First-principles data

GaAgMg2S4 (I-42m), (100) surface plane, 8.5-Å-thick slab / TASK / EA: 3.72 eV
SnGeS3 (P21/c), atomically thin sheet, 1 layer thick / r2SCAN / EA: 3.60 eV
Hf2SnSe6 (P-31m), sheet, 3 layers / HSE12 / EA: 5.51 eV
ordered GeS0.5Te0.5 (P21/m), (110) surface plane, 9.9-Å-thick slab / HSE06 / EA: 4.15 eV
KNaLaNbO5 (P4/nmm), (100) surface, 5.8 Å film / r2SCAN+rVV10 / EA: 1.99 eV
BaNa2SiSe4 (I-42m), (100) surface plane, 3.7-Å-thick slab / r2SCAN / EA: 3.41 eV
SnAu2BaS4 (I222), (010) surface plane, 11.5-Å-thick slab / HSE06 / EA: 4.06 eV
ZnLi2SiS4 (I-4), (100) surface plane, 8.3-Å-thick slab / HSE06 / EA: 2.85 eV